crystal, case, method, remark, result
Ru(0001) (clean surface), "surface Ru atom (bonded to 9 Ru, and to C of the adsorbate; level with the adsorbate-free surface's top heavy atom; one of 4 alike) beside reacted Pt(MeCp)Me3 (split into C2H6Pt (on Ru), C6H7 (on Ru) and CH3 (on Ru)), coverage 0.99 per nm²", RPBE ΔSCF on r²SCAN+rVV10 geometries, "its lab check passed, but had no case like this; other products may be lower", binding energy Eb of the ruthenium 3d5/2 level with respect to the Fermi energy after calibration to one experimental line 279.73 eV; ΔEB(Ru 3d5/2) relative to the substrate line -0.26 eV
pristine RuAl(110), "surface Ru atom (bonded to H, 6 Al and 4 Ru, and to S of the adsorbate; 0.2 Å above the adsorbate-free surface's top heavy atom) beside reacted MeSH (split into CH3S (on Ru) and H (on Ru)), coverage 1.00 per nm²", RPBE ΔSCF on r²SCAN+rVV10 geometries, "its lab check passed, but had no case like this; its calibration, in a metal, may not carry over; other products may be lower", binding energy Eb of the ruthenium 3d5/2 level with respect to the Fermi energy after calibration to one experimental line 279.13 eV